Simulation summary

Calculations on the point defect La$_\text{Sc}$ in C-type Sc$_{2}$O$_{3}$ (Wyckoff site 8a, coordination number 6 with O ligands, mean distance 2.12 Å, optimal growth conditions for this dopant, elemental-referenced chemical potentials -7.85 eV (La) and -8.01 eV (Sc)) with r2SCAN with HSE06 band edges (remark: not checked against measurements) yield a defect formation energy of the +2 charge state for E$_{F}$ at the valence band edge of 0.66 eV.